first transition state in the aqueous cleavage of the B-N bond of B(OH)2-NHB(NH2)2 (a cluster model of boron nitride) by HF2⁻, 3 further explicit waters, etchant at 1 mol/L, associative path; at this point: B-F forms by B3LYP-D4/C-PCM -> B(central)–N(leaving) bond length 1.483 Å, absolute value of the imaginary frequency 257 cm-1, length of the forming B–F bond 2.000 Å, angle between the forming bond and the leaving-group bond 98 degrees
reactant-side complex (gas-phase ligand exchange, SiH₃N(CH₃)₂ + BH₃ → SiH₄ + BH₂N(CH₃)₂), in the singlet electronic state by ωB97X-D3(BJ) -> B-N internuclear distance for the bond formed in going from reactants to products 1.65 Å, B–N Mayer BO (bond made in the reaction) 0.70
second transition state in the aqueous cleavage of the B-N bond of B(OH)2-NHBH2 (a cluster model of boron nitride) by HF, 3 further explicit waters, etchant at 1 mol/L, associative path; at this point: H transfer by B3LYP-D4/C-PCM -> B(central)–N(leaving) bond length 1.585 Å, absolute value of the imaginary frequency 1046 cm-1
fourth transition state in the aqueous cleavage of the B-N bond of B(OH)2-NHB(NH2)2 (a cluster model of boron nitride) by F⁻, 3 further explicit waters, etchant at 1 mol/L, associative path; at this point: B-N breaks by B3LYP-D4/C-PCM -> B(central)–N(leaving) bond length 2.024 Å, absolute value of the imaginary frequency 273 cm-1